Calculated properties

With r2SCAN+D3(BJ), we obtain for monoclinic VZnBr₄ (vanadium zinc bromide) (C2/m) (remark: not the ground state) a mean distance from the Zn site to its 6 nearest neighbours of 2.619 Å.

With DFT-PBEsol, we obtain for monoclinic SSe₂Te₃Zn₆ (C2) a mean distance from the Zn site to its 6 nearest neighbours of 2.747 Å.